{"formula": "transition state of O penetration into the stepped Ru(10-15) surface", "case": "14.8 oxygen atoms per square nanometre adsorbed (15 per cell), the most weakly bound one between its most stable site up to 2.15 Å deep and its most stable site 2.15 to 4.3 Å deep, the others staying on the surface", "xc": "rev-vdW-DF2", "O vibrational frequency (lower of two transverse modes, frozen lattice) [cm-1]": 589, "O vib. freq. (fixed host, higher of 2 modes ⊥ to path) [cm-1]": 761}
{"formula": "atomic O on the Si/Ti-terminated C54-TiSi2(131) surface", "case": "axes a < b < c, the most weakly bound atom of an adsorbed layer of 5.4 O atoms/nm² (4 per cell), with the others left on the surface, most stable site", "xc": "rev-vdW-DF2", "lowest of the three vibrational frequencies of O (host atoms fixed) [cm-1]": 213, "intermediate frequency among the three frozen-host vibrational modes of the oxygen atom [cm-1]": 502, "ν_max(O) (highest of 3 modes, fixed host) [cm-1]": 615}